Computed values

Ge2SeTe, sheet, -1.5% biaxial strain in its plane | PBEsol | min. optical phonon freq. at Γ (imag. as negative): 60.16 cm⁻¹